Calculated properties

GGA-PBEsol predicts that SrInGeH in P3m1, trigonal has a formation energy of -0.43 eV/atom.